Computed values

A Zn atom (bonded to 4 O at 1.89 to 2.01 Å) in low-density amorphous InGaZnO4 (5.24 g/cm³) (pristine, quenched model 8) was studied in r2SCAN with semicore states (remark: such values missed their lab check; a learned potential made the glass), where its C_Q (e²qQ/h) of ⁶⁷Zn equals 22.4 MHz. A Zn atom (bonded to 4 O at 1.92 to 2.01 Å) in amorphous InZnO_x (In/Zn = 1/3) (pristine, quenched model 1) was studied in HSE06 on r2SCAN geometries (remark: such values missed their lab check; a learned potential made the glass; the sign means little, as η is near 1), where its C_Q (e²qQ/h) of ⁶⁷Zn equals -11.2 MHz.